Crystal, Symmetry, Theory, Result
Y3Ag4In2, C2/m, DFT (r2SCAN), nearest neighbours (Ag–Ag) 2.75 Å; nearest neighbours (Ag–In) 2.75 Å; nearest neighbours (Y–Ag) 3.09 Å
CuAgSr2Se2F2, #115, DFT (r2SCAN), nearest neighbours (Sr–F) 2.49 Å; nearest neighbours (Ag–Se) 2.66 Å; nearest neighbours (Cu–Se) 2.66 Å
IrAg2KCl6, #148, r2SCAN+rVV10, nearest neighbours (Ir–Cl) 2.35 Å; nearest neighbours (Ag–Cl) 2.65 Å; nearest neighbours (K–Cl) 3.09 Å
K4Ag2AsP, Amm2, r2SCAN+rVV10, nearest neighbours (Ag–P) 2.44 Å; nearest neighbours (Ag–As) 2.54 Å; nearest neighbours (K–K) 3.33 Å; nearest neighbours (K–P) 3.35 Å
V3Rb2Cl8, #12, r2SCAN+U+rVV10, nearest neighbours (V–Cl) 2.48 Å; nearest neighbours (Rb–Cl) 3.15 Å
RhFeMnSi, #216, DFT (r2SCAN), nearest neighbours (Fe–Si) 2.51 Å; nearest neighbours (Mn–Fe) 2.51 Å; nearest neighbours (Rh–Si) 2.51 Å
CaLaGa3S7, P21, DFT (r2SCAN), nearest neighbours (Ga–S) 2.20 Å; nearest neighbours (Ca–S) 2.82 Å; nearest neighbours (La–S) 2.90 Å
Hf2Sn, Pnma, DFT (r2SCAN), nearest neighbours (Hf–Sn) 2.98 Å
In3Pd3Mg2, #193, DFT (r2SCAN), nearest neighbours (Pd–In) 2.70 Å; nearest neighbours (Mg–Pd) 2.77 Å
Cs2Se2Br, #12, r2SCAN+rVV10, nearest neighbours (Se–Se) 2.46 Å; nearest neighbours (Cs–Br) 3.44 Å
Sr3CuMnO6, C2/c, r2SCAN+U, nearest neighbours (Mn–O) 1.91 Å; nearest neighbours (Cu–O) 2.00 Å; nearest neighbours (Sr–O) 2.45 Å
MgNi2Ga2, P4/mbm, DFT (r2SCAN), nearest neighbours (Ni–Ga) 2.45 Å; nearest neighbours (Mg–Ni) 2.64 Å
AlFe6Nb5, #71, DFT (r2SCAN), nearest neighbours (Nb–Fe) 2.59 Å; nearest neighbours (Fe–Al) 2.64 Å
GaRhNiMn, #216, DFT (r2SCAN), nearest neighbours (Mn–Ni) 2.56 Å; nearest neighbours (Mn–Rh) 2.56 Å; nearest neighbours (Ni–Ga) 2.56 Å
Al7Rh5Sc6, #193, DFT (r2SCAN), nearest neighbours (Rh–Al) 2.54 Å; nearest neighbours (Sc–Rh) 2.89 Å
Bi5Ga2Sr4, #10, r2SCAN+rVV10, nearest neighbours (Ga–Ga) 2.42 Å; nearest neighbours (Ga–Bi) 2.76 Å; nearest neighbours (Bi–Bi) 3.34 Å; nearest neighbours (Sr–Bi) 3.46 Å
Lu2CH2, P-3m1, DFT (r2SCAN), nearest neighbours (Lu–H) 2.22 Å; nearest neighbours (Lu–C) 2.42 Å
Sc2Pt2In, Immm, DFT (r2SCAN), nearest neighbours (Pt–Pt) 2.59 Å; nearest neighbours (Pt–In) 2.72 Å; nearest neighbours (Sc–Pt) 2.75 Å
ZrNiPtZn, F-43m, DFT (r2SCAN), nearest neighbours (Ni–Zn) 2.71 Å; nearest neighbours (Zr–Ni) 2.71 Å; nearest neighbours (Zr–Pt) 2.71 Å
Al2Ni3, #194, DFT (r2SCAN), nearest neighbours (Ni–Al) 2.42 Å
PbCsAsBr6, #149, r2SCAN+rVV10, nearest neighbours (As–Br) 2.66 Å; nearest neighbours (Pb–Br) 3.02 Å; nearest neighbours (Cs–Br) 3.55 Å
Ga2PdY2, #127, DFT (r2SCAN), nearest neighbours (Ga–Ga) 2.60 Å; nearest neighbours (Pd–Ga) 2.72 Å; nearest neighbours (Y–Ga) 2.90 Å
C7H19Cl2IrOP2, #7, r2SCAN+rVV10, nearest neighbours (H–C) 1.09 Å; nearest neighbours (C–O) 1.15 Å; nearest neighbours (Ir–H) 1.57 Å; nearest neighbours (C–P) 1.81 Å; nearest neighbours (Ir–Cl) 2.42 Å
RbK2MoO4, Fmm2, r2SCAN+U, nearest neighbours (Mo–O) 1.84 Å; nearest neighbours (K–O) 2.59 Å; nearest neighbours (Rb–O) 2.88 Å
RuAcLiH6, #187, DFT (r2SCAN), nearest neighbours (Ru–H) 1.68 Å; nearest neighbours (Li–H) 1.90 Å; nearest neighbours (Ac–H) 2.68 Å
C13H7Cl3O2, #2, r2SCAN+rVV10, nearest neighbours (C–H) 1.08 Å; nearest neighbours (C–O) 1.21 Å; nearest neighbours (C–C) 1.38 Å; nearest neighbours (C–Cl) 1.73 Å
Rh2MgBa, #166, DFT (r2SCAN), nearest neighbours (Mg–Rh) 2.65 Å; nearest neighbours (Ba–Rh) 2.90 Å
Nb2Ru5Ge, Pbam, DFT (r2SCAN), nearest neighbours (Ru–Ge) 2.54 Å; nearest neighbours (Nb–Ru) 2.65 Å
NiB, P212121, DFT (r2SCAN), nearest neighbours (B–B) 1.79 Å; nearest neighbours (Ni–B) 2.07 Å
Sn2CuCoSc2, #156, DFT (r2SCAN), nearest neighbours (Co–Sn) 2.59 Å; nearest neighbours (Cu–Sn) 2.63 Å; nearest neighbours (Sc–Cu) 2.79 Å; nearest neighbours (Sc–Co) 2.81 Å
AgMgLa2, #123, DFT (r2SCAN), nearest neighbours (La–Ag) 3.31 Å; nearest neighbours (La–Mg) 3.43 Å
MgAgZnAl2, I4mm, DFT (r2SCAN), nearest neighbours (Ag–Zn) 2.54 Å; nearest neighbours (Zn–Al) 2.59 Å; nearest neighbours (Mg–Zn) 2.98 Å